Calculated properties

r²SCAN predicts that B_Ga-Mn_Ga in gallium nitride GaN (charge +1, C1 symmetry, local vibrational mode: the 7th highest of 10, mostly of atoms other than the defect's B, in a phonon gap) has a share of the mode's kinetic energy (on the defect's B) of 0.05 and a share of the mode's kinetic energy (on a nearby N, the 3rd highest in share of 3 such) of 0.05.
PBEsol ΔSCF on r2SCAN+rVV10 geometries predicts that an O atom (in CH3O; bonded to C, and to C of the surface) of reacted MeOH (split into CH3O (on C) and H (on C)) on bare diamond(100), with symmetric dimers (2×1) (coverage 0.99 per nm²) (remark: not checked against measurements; other products may be lower) has a core-level O 1s binding-energy shift (relative to O bonded to H and C in gaseous MeOH) of -0.97 eV.
r2SCAN ΔSCF on r2SCAN+rVV10 geometries predicts that a Cl atom (in ClH2Si; bonded to Si) of the adsorbed product of the step O-H* + SiH2Cl2 → O-SiH2Cl* + HCl on (001)-oriented anatase TiO2 after surface hydroxylation (4.7 × 10¹⁴ terminal OH groups/cm²) (coverage 0.78 per nm²) (remark: its lab check passed, but had no case like this; the real surface's full reconstruction is left out; the product may have lower forms) has a core-level Cl 2p3/2 binding energy (from the vacuum level of the adsorbate-free surface, calibrated to one measured line) of 205.11 eV.
ωB97M-V/C-PCM//B3LYP-D4 predicts that the breaking of the Zn-Se bond in a cluster model of ZnSe, Zn(OH)(H2O)2-SeH, on reaction with HF in the aqueous phase (3 further explicit waters, etchant at 1 mol/L, a path on which the metal first binds the new group) (remark: this method missed its lab check; the change with temperature is unreliable; the metal has fewer neighbors than in many solids, so may react far more easily than its film; the metal may hold too few waters; ωB97M-V's barriers on metals are below measured ones) has a log10 of the Eyring rate per bond in s⁻¹ (80 °C, 1 mol/L of etchant) of 3.3.
r2SCAN on HSE06 geometries predicts that the point defect Pd_Si in 4H-SiC (P63mc) (4H polytype, charge -1, spin 3/2, on the hexagonal site of Si, about C3v symmetry, nucleus: Pd with 4 C at 2.08 to 2.09 Å, part of the defect and with the most spin) has a net spin on the atom (in its Voronoi cell) of 0.966 electrons.
r2SCAN+rVV10 predicts that the reaction O-H* + Zr(NEtMe)4 → O-Zr(NEtMe)3* + HNEtMe (first ligand exchange) on hydroxylated hexagonal La2O3(0001), with 10.0 OH per nm² (1.20 nm² cell) (remark: this method missed its lab check on barriers; crowded by its periodic images; includes a rearrangement after desorption) has an overall barrier (largest rise from any state to a later one, desorption included) of 0.21 eV.
rev-vdW-DF2 predicts that a bilayer of H-MoSTe (S-Mo-Te from the bottom) sliding from AbA BaB to AbA CbC stacking (sites lettered from the bottom, anions in capitals) (remark: not checked against measurements; rough, as the gap is nearly or fully closed; sensitive to the choice of valence shells) has an interlayer binding energy (in AbA BaB stacking) of 24.53 meV/Å², a sliding barrier (out of AbA BaB stacking) of 30.43 meV per unit cell, a sliding barrier per area (out of AbA BaB stacking) of 3.146 meV/Å², a sliding barrier (out of AbA CbC stacking) of 5.13 meV per unit cell and a peak interlayer shear stress (out of AbA BaB stacking) of 649 MPa.
LAK on r2SCAN geometries predicts that an In atom (bonded to 5 O; 3.84 Å from the defect) at interstitial H (charge -1; as a hydroxyl; nearest metals Ga at 2.4 Å, Ga at 2.6 Å, Ga at 2.6 Å, In at 2.7 Å and In at 3.4 Å) in a-InGaO (In:Ga = 1:1) (remark: such values missed their lab check, which had only other elements; a learned potential made the glass; metals trap two of the electrons, and in HSE06 such forms are almost never as stable as charge +1; the sign means little, as η is near 1) has a quadrupole coupling C_Q of ¹¹⁵In of -285 MHz.
ωB97M-V/SMD//B3LYP-D4 predicts that the breaking of the Si–O bond of Si(CH3)2–O by HF in aqueous solution, in the Si(CH3)2O(SiH2O)3 ring representing a low-k organosilicate (3 further explicit waters, etchant at 1 mol/L, associative path) (remark: this method missed its lab check) has a Gibbs energy barrier at 25 °C (largest rise from the reactants or any minimum reached first) of 95.3 kJ/mol, a log10 of the Eyring rate per bond in s⁻¹ (25 °C, 1 mol/L of etchant) of -3.9 and a log10 of the second-order Eyring rate constant per bond in L mol⁻¹ s⁻¹ (25 °C, dilute limit) of -3.9.
r2SCAN+rVV10 on rescaled r2SCAN geometries gives B interstitial migration in tantalum nitride Ta2N (P-31m) (at rest B takes a site of N and pushes that atom out) (remark: not checked against measurements; the lowest interstitial has a host atom off its site, which may take a high barrier to reach; in the undisturbed crystal it would dissolve less, bind to vacancies more strongly and perhaps move faster; reaching this path from the most stable site may cost more) a migration barrier for diffusion within the (001) plane (without zero-point energy) of 3.01 eV and a migration barrier for diffusion within the (001) plane (with zero-point energy from r2SCAN) of 2.97 eV.
RPBE on r2SCAN geometries gives vacancy-mediated Pt diffusion in titanium aluminum carbide Ti2AlC (P63/mmc) (on Al's site, paired with a vacancy of Al) (remark: the same calculation in r2SCAN missed its lab check) an activation energy of diffusion at a fixed vacancy concentration of 0.64 eV.
r²SCAN gives He bound to the Ru vacancy in ruthenium oxide RuO2 (P42/mnm) (He next to 6 O) (remark: run without spin, though r2SCAN would give the crystal moments) a shortest He-O distance of 2.14 Å and a distance of He from the nearest ideal Ru site (a vacated one) of 0.00 Å.
r2SCAN+rVV10 predicts that GaMe3 adsorbed on fluorinated α-Al2O3(0001), with 5.1 terminal F and 5.1 bridging F per nm² (coverage 0.73 per nm², intact) (remark: partly dissociated, with a bond stretched by over 18%; at best metastable, as a reacted form is lower in r2SCAN+rVV10; a bond of the surface opens) has a deformation energy of the surface of 1.68 eV, a deformation energy of the adsorbate of 1.87 eV, an interaction energy of the deformed adsorbate and surface of -4.60 eV and a nonlocal dispersion term of the adsorption energy of -0.35 eV.
ωB97X-D3(BJ) gives the gas-phase reaction MoO2(acac)2 + HI ⟶ MoO(acac)2(OH)I, an addition (acac: acetylacetonate) a reaction entropy at 298 K and 1 bar of -154.1 J/(mol K) and a zero-point contribution to the reaction enthalpy of 16.3 kJ/mol.
DD-r2SCAN predicts that the point defect Ag_Zn in zinc oxide ZnO (in its lowest form at each charge) (remark: not checked against measurements) has a lowest principal value of the elastic dipole (positive if it expands the crystal) (charge +1, Fermi level at the valence band top) of 5.0 eV, a middle principal value of the elastic dipole (positive if it expands the crystal) (charge +1, Fermi level at the valence band top) of 6.9 eV and a highest principal value of the elastic dipole (positive if it expands the crystal) (charge +1, Fermi level at the valence band top) of 12.0 eV.
DD-PBE0 on HSE06 geometries gives the point defect Mn_i in zincblende SiGe (an ordered alloy, charge 0, spin 3/2, about C3v symmetry, nucleus: Mn with 4 Si at 2.43 to 2.53 Å and 6 Ge at 2.77 to 2.86 Å, part of the defect and with the most spin) (remark: transition-metal guests' couplings missed their lab check; the ground state is unsure; the orbital term is left out, and may be large) an isotropic ⁵⁵Mn hyperfine coupling a of -113 MHz and an axial ⁵⁵Mn hyperfine coupling b (A∥ = a + 2b) of 12.5 MHz.
PBEsol ΔSCF on r2SCAN+rVV10 geometries gives a Cl atom (bonded to Ir of the surface) of reacted NbCl5 (split into Cl4Nb (on Ir and O) and Cl (on Ir)) on Ir(111), with a quarter layer of O in fcc hollows (2×2) (coverage 0.98 per nm²) (remark: its lab check passed, but had no case like this; other products may be lower) a core-level Cl 2p3/2 binding energy (from the Fermi level, calibrated to one measured line) of 196.97 eV.
RPBE//rev-vdW-DF2 predicts that the reaction chd* → cyclo[CH2CHCHCHCHCH]* + H* on Mo(110) precovered with 1.1 PhMe per nm² (1.75 nm² cell, chd: 1,3-cyclohexadiene) (remark: the clean surface's cell may differ in width) has an energy of the transition state less that on the clean surface, both relative to the gas of 0.12 eV.
RPBE on r2SCAN+rVV10 geometries predicts that In adatom on freestanding pristine 1H-WSe2 monolayer, biaxially stretched by 6% (remark: not checked against measurements) has a barrier to pass through the sheet from where it lands of 3.29 eV.
r²SCAN predicts that the point defect Ga_Ta in Aurivillius-phase Ta2Bi2SrO9 (Cmc21) has a Bader charge of the Ga atom (defect charge -2) of 2.04 e.
r²SCAN predicts that intermetallic TiAl3 (I4/mmm) (D022 structure, in shear on (001) along [110], other stresses relaxed) has a distance between the Ti-Al neighbours that the load stretches most (at 17.5% shear strain) of 3.113 Å.
RPBE//r2SCAN+rVV10 gives a rearranged form of bare C54-TiSi2(001), after adsorbing 3.8 S per nm² (1.57 nm² cell) (remark: a rebuilt layer, which a real surface needn't reach) a work function of 4.08 eV and a change in work function from the unmodified surface of -0.22 eV.
rev-vdW-DF2 gives the band of the rock of CH3 bonded to Ga (2 modes per cell) at the reacting site after the step AlMe2* → AlMe* + Me* (earlier: AlMe3 monomer dissociates at its bond to Me) on bare a-InGaZnO4 (1.2 nm² cell) (remark: not checked against measurements; one small patch, and a learned potential made the glass; the product may have lower forms) an infrared intensity (per cell, field normal to the surface) of 2.2 km/mol.
rev-vdW-DF2 + harmonic transition-state theory predicts that inward transport of atomic fluorine at the NiAl (100) facet terminated by aluminum (the most weakly bound atom of an adsorbed layer of 10.6 F atoms/nm² (7 per cell), with the others left on the surface, from its most stable site on the surface to that up to 2.15 Å deep) (remark: not checked against measurements; metastable, as a structure with a displaced host atom lies lower; a lower minimum on the outer side makes the barrier from there higher; rough, as the saddle is mainly a motion of other atoms; the saddle leads to a state with a displaced host atom) has a log10 of the rate constant in s⁻¹ (200 °C) of -8.3, a log10 of the rate constant in s⁻¹ (300 °C) of -4.8 and a log10 of the rate constant in s⁻¹ (400 °C) of -2.3.
LAK on r2SCAN geometries predicts that GaAlAs2 (P-4m2) doped with oxygen to 6.8×10²⁰ cm⁻³ (3.12% of the arsenic sites) (ordered alloy, periodic array of neutral dopants, at the undoped r2SCAN lattice, site symmetry m, no spin-orbit coupling) (remark: not checked against measurements; another form is close in energy, and other methods may prefer it) has a calculated mean energy of the minority-spin impurity band in the gap (above the valence band edge) of 1.71 eV, a calculated bottom of the minority-spin impurity band in the gap (above the valence band edge) of 1.31 eV, a calculated top of the minority-spin impurity band in the gap (above the valence band edge) of 1.83 eV, a filling of the minority-spin impurity band in the gap of 0.0 %, a share on O of the minority-spin impurity band in the gap of 7 % and a share on O's neighbors of the minority-spin impurity band in the gap of 42 %.
optB88-vdW//rev-vdW-DF2 gives the surface reaction C5H5* + O* → cyclo[CCHCHCHCH]* + OH* over Pt(111) (remark: the same calculation in rev-vdW-DF2 missed its lab check) an activation barrier from the separately adsorbed reactants of 1.70 eV.
HISS predicts that interstitial oxygen near the interface of amorphous Al2O3 on (-201) β-Ga2O3 (0.7 Å into the β-Ga2O3 from interface 1, bonded to 1 Al + 1 Ga + 1 O at charge +1, bonded to 3 Al at charge -2) (remark: one site in one model; the defect moves or rebonds away from this site; its depth differs with its charge; the same calculation in HSE06 missed its lab check) has an effective correlation energy U (charge 0) of 2.36 eV and an effective correlation energy U (charge -1) of -0.66 eV.
r2SCAN ΔSCF gives Al_Zr-Ta_Hf in hafnium zirconium oxide HfZrO4 (Pc) (polar orthorhombic phase, Hf and Zr in alternate (001) planes, charge 0, atom: O with 1 Ta at 1.94 Å, 1 Zr at 2.06 Å and 1 Hf at 2.17 Å, 1.9 Å from the defect) (remark: such values missed their lab check) a core-level O 1s binding-energy shift (relative to the same site in the perfect crystal) of -0.14 eV, a core-level O 1s binding-energy shift (relative to the mean over O's sites in the perfect crystal) of 0.07 eV, an initial-state part of the O 1s shift (relative to the same site in the perfect crystal) of -0.09 eV and a final-state (screening) part of the O 1s shift (relative to the same site in the perfect crystal) of -0.05 eV.
rev-vdW-DF2 gives the reaction Ni(CH2CHCH2)(Cp)* → Ni(Cp)* + CH2CHCH2* on Ni/Si-terminated NiSi(111) precovered with 3.5 CH3 per nm² (1.16 nm² cell) (remark: this method missed its lab check on clean surfaces' barriers; the layer rearranges into a higher form than its reference, and a lower one may exist; DFT didn't follow the whole path; it binds differently on the clean surface) an energy of the transition state less that on the clean surface, both relative to the gas of 0.74 eV.
r2SCAN+rVV10//rev-vdW-DF2 gives the reaction Al(CH3CH(CH2)CH3)I2* → Al(CH3CH(CH2)CH3)I* + I* on Al/Cu-terminated η2-CuAl(001) (axes b < c < a) (remark: this method puts whole depositions too far uphill) a reaction energy (each species adsorbed separately) of 0.34 eV.
r2SCAN+rVV10 gives the band of the antisymmetric Si-O stretch of O bonded to two Si (one mode per cell) at the reacting site after the step O-SiMe3* + SiCl4 → O-SiCl3* + SiMe3Cl (earlier: SiMe3(NMe2) binds at O-H and loses NMe2 as HNMe2) on Q³ α-cristobalite SiO2(101) surface (4.9 SiOH nm⁻²) (1.6 nm² cell) (remark: such values missed their lab check in r2SCAN+rVV10; the product may have lower forms) a harmonic wavenumber of 1137 cm-1 and a harmonic wavenumber with D in place of H of 1137 cm-1.
harmonic transition-state theory on optB88-vdW//rev-vdW-DF2 gives the reaction SiH3Cl* → SiH2Cl* + H* on Si-terminated IrSi(011) (axes b < a < c) precovered with 5.1 F per nm² (1.57 nm² cell) (remark: the same calculation in rev-vdW-DF2 missed its lab check on clean surfaces' barriers) a log10 of the backward rate constant in s⁻¹ (300 °C, per site at unit coverages) of 2.7.